Calculated properties

We ran PBEsol ΔSCF on r2SCAN+rVV10 geometries on a surface Mo atom (bonded to 10 Mo, and to Al of the adsorbate; level with the adsorbate-free surface's top heavy atom; one of 2 alike) beside the adsorbed product of the step AlMe2* → AlMe* + Me* (earlier: AlMe3 monomer dissociates at its bond to Me) on clean Mo(110) (surface coverage 0.89 nm⁻²) (remark: its lab check passed, but had no case like this; the product may have lower forms) and found that its core-level Mo 3d5/2 binding energy (from the Fermi level, calibrated to one measured line) is 227.53 eV and its core-level Mo 3d5/2 binding-energy shift (relative to the substrate's own line) is -0.37 eV.